Simulation summary

hexagonal C2Mn4PZn (P-6m2) by r²SCAN -> 3d-projected electron count per Mn site in the occupied bands 5.7, centroid of the occupied Mn 3d PDOS (E_F = 0) -3.01 eV, 3d-projected electron count per Zn site in the occupied bands 10, centroid of the occupied Zn 3d PDOS (E_F = 0) -7.32 eV, 2p-projected electron count per C site in the occupied bands 3.5, centroid of the occupied C 2p PDOS (E_F = 0) -5.15 eV
orthorhombic Br5CsPbRb2 (Immm) by r2SCAN+rVV10 -> 5p-projected electron count per Cs site in the occupied bands 6.0, occupied Cs 5p band center relative to the valence band maximum -8.00 eV, 4p-projected electron count per Rb site in the occupied bands 6.0, occupied Rb 4p band center relative to the valence band maximum -10.19 eV, 6s-projected electron count per Pb site in the occupied bands 2.0, occupied Pb 6s band center relative to the valence band maximum -6.52 eV
trigonal AgCd2Cs3F9 (P-3m1) by r²SCAN -> 2p-projected electron count per F site in the occupied bands 5.8, centroid of the occupied F 2p PDOS (E_F = 0) -3.01 eV
C15 Al2Er by r²SCAN -> 5d-projected electron count per Er site in the occupied bands 2.2, centroid of the occupied Er 5d PDOS (E_F = 0) -1.91 eV, 3p-projected electron count per Al site in the occupied bands 2.2, centroid of the occupied Al 3p PDOS (E_F = 0) -3.19 eV
triclinic C13H15FO2 (P-1) by r2SCAN+rVV10 -> 2p-projected electron count per F site in the occupied bands 5.3, occupied F 2p band center relative to the valence band maximum -5.43 eV
orthorhombic FePt14Rh (Amm2) by r²SCAN -> 3d-projected electron count per Fe site in the occupied bands 6.4, centroid of the occupied Fe 3d PDOS (E_F = 0) -3.99 eV, 4d-projected electron count per Rh site in the occupied bands 8.2, centroid of the occupied Rh 4d PDOS (E_F = 0) -2.82 eV, 5d-projected electron count per Pt site in the occupied bands 8.9, centroid of the occupied Pt 5d PDOS (E_F = 0) -3.45 eV
orthorhombic CuLa2Si (Amm2) by r²SCAN -> 3p-projected electron count per Si site in the occupied bands 3.1, centroid of the occupied Si 3p PDOS (E_F = 0) -1.97 eV
orthorhombic Co6ZnZr5 (Immm) by r²SCAN -> 4d-projected electron count per Zr site in the occupied bands 3.2, centroid of the occupied Zr 4d PDOS (E_F = 0) -2.46 eV, 3d-projected electron count per Co site in the occupied bands 7.8, centroid of the occupied Co 3d PDOS (E_F = 0) -2.20 eV, 3d-projected electron count per Zn site in the occupied bands 10, centroid of the occupied Zn 3d PDOS (E_F = 0) -6.98 eV
TiNbGe (I4/mmm) by r²SCAN -> 4p-projected electron count per Ge site in the occupied bands 3.1, centroid of the occupied Ge 4p PDOS (E_F = 0) -3.04 eV
tetragonal GeIr4TiZn2 (P4/mmm) by r²SCAN -> 4s-projected electron count per Ge site in the occupied bands 1.4, centroid of the occupied Ge 4s PDOS (E_F = 0) -10.88 eV, 4p-projected electron count per Ge site in the occupied bands 3.0, centroid of the occupied Ge 4p PDOS (E_F = 0) -5.87 eV
triclinic C16H14BrNO2S2 (P-1) by r2SCAN+rVV10 -> 2p-projected electron count per N site in the occupied bands 3.5, occupied N 2p band center relative to the valence band maximum -3.92 eV, 3p-projected electron count per S site in the occupied bands 3.8, occupied S 3p band center relative to the valence band maximum -3.50 eV, 4p-projected electron count per Br site in the occupied bands 5.0, occupied Br 4p band center relative to the valence band maximum -2.84 eV
Y6O5F8 (P21212) by r²SCAN -> 4d-projected electron count per Y site in the occupied bands 1.1, occupied Y 4d band center relative to the valence band maximum -2.98 eV, 2p-projected electron count per O site in the occupied bands 4.9, occupied O 2p band center relative to the valence band maximum -1.42 eV, 2p-projected electron count per F site in the occupied bands 5.6, occupied F 2p band center relative to the valence band maximum -4.13 eV